Computed values

Ta2Bi4O11 (P-1); HSE06 with spin-orbit coupling; band gap with spin-orbit coupling in HSE06: 3.65 eV; spin splitting at the valence edge in HSE06: 0.000 meV; linear coefficient of the valence edge's spin splitting in HSE06: 0.00 eV Å; share of Rashba's pattern in the valence edge's spins in HSE06: 0.00 %; spin splitting at the conduction edge in HSE06: 0.000 meV; linear coefficient of the conduction edge's spin splitting in HSE06: 0.00 eV Å